Calculated properties

## alpha-quartz SiO2 in P3221, Ga on Si's site next to P on Si's site, charge 0
r²SCAN results
remark: such values missed their lab check
initial-state shift in O 1s core-electron binding energy (ΔCEBE) from its perfect-crystal value, for a single atom 2.9 Å from the defect center: -0.97 eV
initial-state shift in O 1s core-electron binding energy (ΔCEBE) from its perfect-crystal value, for a single atom 3.1 Å from the defect center: 0.21 eV
initial-state shift in Si 2p core-electron binding energy (ΔCEBE) from its perfect-crystal value, for a single atom 3.4 Å from the defect center: 0.56 eV
initial-state shift in Si 2p core-electron binding energy (ΔCEBE) from its perfect-crystal value, for a single atom 3.5 Å from the defect center: -0.55 eV
initial-state shift in Si 2p core-electron binding energy (ΔCEBE) from its perfect-crystal value, for a single atom 3.8 Å from the defect center: 0.61 eV
initial-state shift in Si 2p core-electron binding energy (ΔCEBE) from its perfect-crystal value, for a single atom 3.9 Å from the defect center: -0.57 eV

## monoclinic ZrO2 in P21/c, N on O's site next to a vacancy of O, charge +1, on the O site with 3 Zr at 2.05 to 2.16 Å and the O site with 4 Zr at 2.15 to 2.27 Å
r²SCAN results
remark: such values missed their lab check
initial-state shift in O 1s core-electron binding energy (ΔCEBE) from its perfect-crystal value, for a single atom 3.3 Å from the defect center: 0.24 eV
initial-state shift in O 1s core-electron binding energy (ΔCEBE) from its perfect-crystal value, for a single atom 3.4 Å from the defect center: 0.29 eV
initial-state shift in O 1s core-electron binding energy (ΔCEBE) from its perfect-crystal value, for a single atom 3.9 Å from the defect center: 0.43 eV
initial-state shift in O 1s core-electron binding energy (ΔCEBE) from its perfect-crystal value, for a single atom 4.0 Å from the defect center: 0.30 eV
initial-state shift in O 1s core-electron binding energy (ΔCEBE) from its perfect-crystal value, for a single atom 5.0 Å from the defect center: 0.50 eV
initial-state shift in O 1s core-electron binding energy (ΔCEBE) from its perfect-crystal value, for a single atom 5.2 Å from the defect center: 0.36 eV

## monoclinic gallium oxide, V_O, charge state +2, Ga site with 4 O neighbours at 1.84–1.87 Å and O site with 4 Ga neighbours at 1.87–2.08 Å
r²SCAN results
remark: such values missed their lab check
initial-state chemical shift of the O 1s binding energy with respect to the defect-free host, averaged over 2 atoms located 1.9 Å from the center of the defect: 0.64 eV
initial-state shift in O 1s core-electron binding energy (ΔCEBE) from its perfect-crystal value, for a single atom 2.1 Å from the defect center: 0.70 eV
initial-state O 1s core-level binding energy shift relative to the pristine crystal, averaged over 2 atoms at 3.2 Å from the defect center (lower value of 2 inequivalent site types at that distance): 0.81 eV
O 1s BE(defective) − BE(pristine), initial state only, single atom, higher-valued of 2 kinds of site at 3.2 Å from the defect centre: 1.31 eV
initial-state chemical shift of the O 1s binding energy with respect to the defect-free host, averaged over 2 atoms located 3.8 Å from the center of the defect: 0.70 eV
initial-state chemical shift of the O 1s binding energy with respect to the defect-free host, averaged over 3 atoms located 3.9 Å from the center of the defect: 1.04 eV

## alpha-alumina in R-3c, Hf_Al–H_i pair, charge state 0
r²SCAN results
remark: such values missed their lab check
initial-state chemical shift of the O 1s binding energy with respect to the defect-free host, averaged over 3 atoms located 1.9 Å from the center of the defect: 0.22 eV
initial-state chemical shift of the O 1s binding energy with respect to the defect-free host, averaged over 3 atoms located 2.7 Å from the center of the defect: -0.07 eV
initial-state chemical shift of the O 1s binding energy with respect to the defect-free host, averaged over 3 atoms located 2.9 Å from the center of the defect: 0.15 eV
initial-state chemical shift of the O 1s binding energy with respect to the defect-free host, averaged over 3 atoms located 3.1 Å from the center of the defect: 0.16 eV

## rutile tin dioxide, Ga_Sn–H_i pair, charge state 0
r²SCAN results
remark: such values missed their lab check
initial-state shift in O 1s core-electron binding energy (ΔCEBE) from its perfect-crystal value, for a single atom 3.9 Å from the defect center: 0.25 eV

## IGZO in P2/m, Zn_Ga–V_O pair, host with row-type Ga–Zn order, defect in charge state -1 on the O site (neighbors: 2 Ga at 1.88–2.15 Å, 2 Zn at 1.97 Å)
r²SCAN results
remark: such values missed their lab check
initial-state shift in O 1s core-electron binding energy (ΔCEBE) from its perfect-crystal value, for a single atom 2.2 Å from the defect center: -0.37 eV
initial-state shift in O 1s core-electron binding energy (ΔCEBE) from its perfect-crystal value, for a single atom 2.4 Å from the defect center: -0.62 eV
initial-state chemical shift of the O 1s binding energy with respect to the defect-free host, averaged over 2 atoms located 2.6 Å from the center of the defect: -0.80 eV
initial-state chemical shift of the O 1s binding energy with respect to the defect-free host, averaged over 2 atoms located 3.2 Å from the center of the defect: -0.07 eV
initial-state O 1s core-level binding energy shift relative to the pristine crystal, averaged over 3 atoms at 3.3 Å from the defect center (lower value of 2 inequivalent site types at that distance): -0.39 eV
O 1s BE(defective) − BE(pristine), initial state only, single atom, higher-valued of 2 kinds of site at 3.3 Å from the defect centre: -0.35 eV

## bixbyite indium oxide, N_O–Si_In pair, q = 0, 6-fold coordinated In site, host In–O bond lengths 2.13–2.23 Å
r²SCAN results
remark: such values missed their lab check
initial-state O 1s ΔBE referenced to the defect-free host (1 atom, distance to defect center 3.6 Å, algebraic minimum over 2 nonequivalent sites at that distance): -0.17 eV
O 1s BE(defective) − BE(pristine), initial state only, 2-atom mean for the higher-valued of 2 kinds of site at 3.6 Å from the defect centre: -0.03 eV
initial-state O 1s ΔBE referenced to the defect-free host (1 atom, distance to defect center 3.7 Å, algebraic minimum over 2 nonequivalent sites at that distance): -0.70 eV
O 1s BE(defective) − BE(pristine), initial state only, single atom, higher-valued of 2 kinds of site at 3.7 Å from the defect centre: -0.16 eV
initial-state shift in O 1s core-electron binding energy (ΔCEBE) from its perfect-crystal value, for a single atom 4.2 Å from the defect center: 0.30 eV
initial-state shift in O 1s core-electron binding energy (ΔCEBE) from its perfect-crystal value, for a single atom 4.8 Å from the defect center: 0.32 eV

## monoclinic hafnium oxide, Si_Hf–N_i pair, charge state +3
r²SCAN results
remark: such values missed their lab check
initial-state chemical shift of the O 1s binding energy with respect to the defect-free host, averaged over 2 atoms located 1.9 Å from the center of the defect: 2.85 eV
initial-state O 1s ΔBE referenced to the defect-free host (1 atom, distance to defect center 2.0 Å, algebraic minimum over 2 nonequivalent sites at that distance): 1.19 eV
O 1s BE(defective) − BE(pristine), initial state only, single atom, higher-valued of 2 kinds of site at 2.0 Å from the defect centre: 2.63 eV
initial-state O 1s ΔBE referenced to the defect-free host (1 atom, distance to defect center 2.1 Å, algebraic minimum over 2 nonequivalent sites at that distance): 0.99 eV
O 1s BE(defective) − BE(pristine), initial state only, single atom, higher-valued of 2 kinds of site at 2.1 Å from the defect centre: 1.19 eV
initial-state shift in O 1s core-electron binding energy (ΔCEBE) from its perfect-crystal value, for a single atom 2.2 Å from the defect center: 1.11 eV

## wurtzite zinc oxide, Na_Zn–V_O pair, charge state +1
r²SCAN results
remark: such values missed their lab check
initial-state shift in O 1s core-electron binding energy (ΔCEBE) from its perfect-crystal value, for a single atom 4.1 Å from the defect center: 0.73 eV

## HZO in Pc, Sb_Hf, -1 charge state, polar o-phase, Hf and Zr ordered on alternate (001) planes
r²SCAN results
remark: such values missed their lab check
initial-state O 1s core-level binding energy shift relative to the pristine crystal, averaged over 2 atoms at 2.1 Å from the defect center (lower value of 2 inequivalent site types at that distance): 0.01 eV
O 1s BE(defective) − BE(pristine), initial state only, single atom, higher-valued of 2 kinds of site at 2.1 Å from the defect centre: 0.22 eV
initial-state shift in O 1s core-electron binding energy (ΔCEBE) from its perfect-crystal value, for a single atom 2.3 Å from the defect center: -0.30 eV
initial-state shift in O 1s core-electron binding energy (ΔCEBE) from its perfect-crystal value, for a single atom 2.4 Å from the defect center: -0.24 eV
initial-state O 1s ΔBE referenced to the defect-free host (1 atom, distance to defect center 2.6 Å, algebraic minimum over 2 nonequivalent sites at that distance): -0.57 eV
O 1s BE(defective) − BE(pristine), initial state only, single atom, higher-valued of 2 kinds of site at 2.6 Å from the defect centre: -0.45 eV

## rhombohedral lanthanum aluminate in R-3c, F_O, charge state +1
r²SCAN results
remark: such values missed their lab check
initial-state chemical shift of the O 1s binding energy with respect to the defect-free host, averaged over 4 atoms located 2.6 Å from the center of the defect: 0.19 eV
initial-state chemical shift of the O 1s binding energy with respect to the defect-free host, averaged over 4 atoms located 2.7 Å from the center of the defect: 0.19 eV
initial-state shift in O 1s core-electron binding energy (ΔCEBE) from its perfect-crystal value, for a single atom 3.5 Å from the defect center: 0.10 eV
initial-state chemical shift of the O 1s binding energy with respect to the defect-free host, averaged over 2 atoms located 3.8 Å from the center of the defect: 0.26 eV

## anatase TiO2 in I41/amd, Al on Ti's site next to F on O's site, charge 0
r²SCAN results
remark: such values missed their lab check
initial-state shift in O 1s core-electron binding energy (ΔCEBE) from its perfect-crystal value, for a single atom 2.0 Å from the defect center: -0.21 eV
initial-state chemical shift of the O 1s binding energy with respect to the defect-free host, averaged over 2 atoms located 2.1 Å from the center of the defect: -0.30 eV
initial-state shift in O 1s core-electron binding energy (ΔCEBE) from its perfect-crystal value, for a single atom 2.2 Å from the defect center: -0.32 eV
initial-state shift in O 1s core-electron binding energy (ΔCEBE) from its perfect-crystal value, for a single atom 2.8 Å from the defect center: -0.26 eV
initial-state shift in O 1s core-electron binding energy (ΔCEBE) from its perfect-crystal value, for a single atom 3.4 Å from the defect center: 0.12 eV
initial-state chemical shift of the O 1s binding energy with respect to the defect-free host, averaged over 2 atoms located 3.5 Å from the center of the defect: 0.02 eV

## hexagonal lanthanum oxide, N_O–V_O pair, charge state -1, on the O site with 6 La neighbors at 2.73 Å and the O site with 4 La neighbors at 2.37–2.45 Å
r²SCAN results
remark: such values missed their lab check
initial-state chemical shift of the O 1s binding energy with respect to the defect-free host, averaged over 2 atoms located 3.2 Å from the center of the defect: -0.11 eV
initial-state shift in O 1s core-electron binding energy (ΔCEBE) from its perfect-crystal value, for a single atom 3.3 Å from the defect center: -0.13 eV
initial-state chemical shift of the O 1s binding energy with respect to the defect-free host, averaged over 2 atoms located 3.6 Å from the center of the defect: -0.11 eV
initial-state chemical shift of the O 1s binding energy with respect to the defect-free host, averaged over 2 atoms located 3.8 Å from the center of the defect: -0.08 eV
initial-state shift in O 1s core-electron binding energy (ΔCEBE) from its perfect-crystal value, for a single atom 4.5 Å from the defect center: -0.12 eV

## cubic yttrium oxide in Ia-3, Sb_Y, q = +2, Y site (6 × O, 2.28 Å)
r²SCAN results
remark: such values missed their lab check
initial-state chemical shift of the O 1s binding energy with respect to the defect-free host, averaged over 6 atoms located 2.0 Å from the center of the defect: 1.36 eV

## HfSiO4 in I41/amd, F on O's site next to interstitial H, charge 0
r²SCAN results
remark: such values missed their lab check
initial-state chemical shift of the O 1s binding energy with respect to the defect-free host, averaged over 2 atoms located 3.2 Å from the center of the defect: -0.06 eV
initial-state shift in O 1s core-electron binding energy (ΔCEBE) from its perfect-crystal value, for a single atom 3.3 Å from the defect center: -0.04 eV
initial-state shift in O 1s core-electron binding energy (ΔCEBE) from its perfect-crystal value, for a single atom 4.2 Å from the defect center: 0.18 eV
initial-state shift in O 1s core-electron binding energy (ΔCEBE) from its perfect-crystal value, for a single atom 4.8 Å from the defect center: -0.17 eV